Computed values

Formula; Symmetry; Functional; TD-DFT reflectivity R at λ = 58.4 nm [%]; TD-DFT reflectivity R at λ = 30.4 nm [%]; TDDFT absorption depth at 58.4 nm [nm]; TDDFT absorption depth at 30.4 nm [nm]
Rh2Ir; Pnma, No. 62; DFT (r2SCAN); 28.7; 2.56; 3.5; 12.1
Re8OsIr; Amm2; DFT (r2SCAN); 47.2; 0.45; 3.9; 30.8
W2ReB2C2; P6_3mc, No. 186; DFT (r2SCAN); 44.9; 0.63; 5.0; 22.1
WOs2Ir; Cmcm, No. 63; DFT (r2SCAN); 41.8; 0.97; 3.7; 16.8